Formula & Symmetry & Functional & Result & observed \\
\hline
BaZrTiTaN4 & R3m & r²SCAN & ρ 8.41 g cm⁻³; atomization energy per atom 6.38 eV atom⁻¹; D(E$_{F}$) 0.331 per eV per atom & - \\
MgNiO$_{2}$ & No. 123 & r²SCAN+U & ρ 5.20 g cm⁻³; energy above the convex hull of competing phases -5 meV atom⁻¹ & - \\
CaNi$_{2}$Al$_{3}$ & No. 191 & r²SCAN & ρ 4.09 g cm⁻³; energy above the convex hull of competing phases 80 meV atom⁻¹; atomization energy per atom 4.17 eV atom⁻¹; D(E$_{F}$) 0.63 per eV per atom & - \\
bismuth selenide & No. 186 & rev-vdW-DF2 & ρ 7.42 g cm⁻³; energy above the convex hull of competing phases -66 meV atom⁻¹ & Bi2Se3 (R-3m): density = 7500 kg/m³ \\